Simulation summary

Q: What does ωB97M-V/SMD//B3LYP-D4 with no outer waters give for aqueous [Sn(C6H4O7)(H2O)]²⁻ (distorted seesaw, singlet, ligand bound by 1 alcohol O and 2 carboxyl O; ligand, in any protonation state: citrate)?
A: The Wiberg bond index (WBI) of the Sn–O(alcohol) bond to the ligand is 0.57, the min. WBI, Sn–O(ligand carboxyl) is 0.34, the maximum Sn–O(carboxyl) Wiberg bond index (WBI) is 0.42 and the WBI(Sn–OH₂) is 0.16.